Calculations on Ti₂Ta₂NbVC₆ in Amm2, orthorhombic (uniaxial strain ε = -4.5% along [001]) with CHGNet 0.3.0 (machine-learned potential) yield a volume of 11 Å^3/atom.
Calculations on SnSi₃O₈ in Cmmm, orthorhombic ([010]–[001] shear strain: +2.25%) with r2SCAN yield an electron effective mass m* of 0.37 m0.
Measurements on PtS2 (P-3m1) find a = 3.54, c = 5.02 Å (CdI2 type (C6)) and a density of 7.85 g/cm³ (hexagonal, 298 K). Calculations on PtS₂ in P-3m1, trigonal with PBE+D3(BJ) yield a lattice parameter a of 3.579 Å, a cell length c of 4.668 Å, a density ρ of 8.312 g/cm^3, a nearest-neighbor distance averaged over all atoms of 2.392 Å, a smallest first-neighbour distance of platinum of 2.392 Å and a longest Pt–neighbour distance in the first coordination sphere of 2.392 Å.
With PBE, we obtain for BiMn₂VO₇ in Cm, monoclinic ((001)-plane biaxial strain: -1%) a lattice parameter a of 7.279 Å, a cell parameter along the b axis of 7.052 Å, a cell length c of 5.435 Å, a density ρ of 5.855 g/cm^3, a nearest-neighbor distance averaged over all atoms of 1.855 Å and a smallest first-neighbour distance of manganese of 1.890 Å.